YAgSeS (space group P2₁) | r²SCAN (remark: without LO-TO splitting) | maximum zone-center phonon frequency (no LO-TO splitting): 285 cm-1
LiLa₄NiO₈ (space group Cmmm) | r2SCAN+U (remark: without LO-TO splitting) | maximum zone-center phonon frequency (no LO-TO splitting): 694 cm-1
C₅H₁₁CoNO₇S (space group P2₁) | r2SCAN+rVV10 (remark: without LO-TO splitting) | maximum zone-center phonon frequency (no LO-TO splitting): 3642 cm-1
Cs₂NaAu₃(CN)₆ (space group P6₃/mmc) | r²SCAN (remark: without LO-TO splitting) | maximum zone-center phonon frequency (no LO-TO splitting): 2225 cm-1
Ag4SnP10 (space group R3m) | r²SCAN (remark: without LO-TO splitting) | maximum zone-center phonon frequency (no LO-TO splitting): 484 cm-1
EuMg₂Bi₂ (space group P-3m1) | r2SCAN+rVV10 (remark: without LO-TO splitting) | maximum zone-center phonon frequency (no LO-TO splitting): 222 cm-1
Sr₅Nb₄O₁₅ (space group P-3c1) | r²SCAN (remark: without LO-TO splitting) | maximum zone-center phonon frequency (no LO-TO splitting): 850 cm-1
C₁₂H₁₀Li₂O₆ (space group C2/c) | r2SCAN+rVV10 (remark: without LO-TO splitting) | maximum zone-center phonon frequency (no LO-TO splitting): 3565 cm-1
K₂AgCaBr₅ (space group Cmc2₁) | r2SCAN+rVV10 (remark: without LO-TO splitting) | maximum zone-center phonon frequency (no LO-TO splitting): 224 cm-1
Y₂MgCu₂ (space group P4/mbm) | r²SCAN (remark: without LO-TO splitting) | maximum zone-center phonon frequency (no LO-TO splitting): 215 cm-1
Sr3InAlO6 (space group R-3c) | r²SCAN (remark: without LO-TO splitting) | maximum zone-center phonon frequency (no LO-TO splitting): 600 cm-1
Ba₈Bi₄O₁₇ (space group P1) | r²SCAN (remark: without LO-TO splitting) | maximum zone-center phonon frequency (no LO-TO splitting): 619 cm-1
BaCaTe₄ (space group P4/nbm) | r2SCAN+rVV10 (remark: without LO-TO splitting) | maximum zone-center phonon frequency (no LO-TO splitting): 195 cm-1
PbFCl-type CaHCl (space group P4/nmm) | r²SCAN (remark: without LO-TO splitting) | maximum zone-center phonon frequency (no LO-TO splitting): 1048 cm-1
AgAlP₂S₆ (space group Fdd2) | r²SCAN (remark: without LO-TO splitting) | maximum zone-center phonon frequency (no LO-TO splitting): 615 cm-1
MgSe (space group P63/m) | r2SCAN+rVV10 (remark: without LO-TO splitting) | maximum zone-center phonon frequency (no LO-TO splitting): 353 cm-1